DFT results

compound, space group, method, average volume per atom [A^3/atom]
Ir7Sn, Fm-3m, vdW-DF3-opt2, 14.9